DFT results

[PET-OMat-S (machine-learned potential)] AlMn3V2 (P4/mmm, tetragonal): wavenumber of the lowest-lying optical phonon at the Brillouin zone centre (negative if imaginary) = 137.2 cm-1
[DFT (PBEsol)] ZnGaAlS3O (P1): enthalpy of formation = -1.2 eV per atom
[r2SCAN meta-GGA] In3SbSe2 (Immm, orthorhombic), P = 0.5 GPa: volume per atom = 26 Å3/atom
[HSE06 hybrid DFT] Pt4Os (I4/m, tetragonal): bulk modulus K = 315 GPa
[DFT-LDA] Ga2AlZr6N3 (C2/m, monoclinic) (remark: doubtful: it includes the strain energy of another functional's geometry): enthalpy of formation = -1.4 eV per atom
[G0W0+BSE] Hf2CN4 (P-3m1, trigonal): exciton binding energy (lowest direct state) = 0.347 eV, refractive index at 589 nm including excitonic effects = 2.537
[DFT (PBEsol)] IrW (P4/nmm, tetragonal): theoretical density = 20.97 g/cc, ⟨d_NN⟩ = 2.697 angstrom, unit cell dimension a = 3.856 angstrom, unit-cell parameter c = 8.012 angstrom, average Ir-site bond length (12 nearest neighbors) = 2.746 angstrom
[PET-OMat-S (machine-learned potential)] PbSn2Si (I-42d, tetragonal): elastic modulus C44 = 27.96 GPa, highest Γ-point phonon frequency of the simulation cell = 304.6 cm-1, ν (Hill average) = 0.260, polycrystalline P-wave velocity = 3.371 km/s, transverse acoustic velocity v_T in polycrystalline form = 1.920 km/s, Debye temperature derived from elastic moduli = 197.2 K
[r2SCAN meta-GGA] Tl2PdF6 (Fm-3m, cubic) (remark: without LO-TO splitting): highest optical phonon frequency at Γ = 589 cm-1
[AM05] Ga5PAs3Sb (R3m, rhombohedral), uniaxial strain ε = +1.5% along [11-20]: calculated VBM–CBM gap = 0.0 eV
[r2SCAN+D3(BJ)] ScClI2 (Cm, monoclinic): volume per atom = 42 Å3/atom
[r2SCAN+D3(BJ)-ATM] InNa3Cl6 (R-3, rhombohedral): volume per atom = 25 Å3/atom